Calculated properties

Formula	Symmetry	Theory	Result
PdZrGe	P-62m	r2SCAN	ρ 8.69 g/cm³; energy above the convex hull of competing phases 38 meV atom⁻¹; E_coh 5.47 eV atom⁻¹; Fermi-level density of states 0.25 per eV per atom
Li2SiS3	Cmc21	r2SCAN	net spin moment 0.00 Bohr magnetons per atom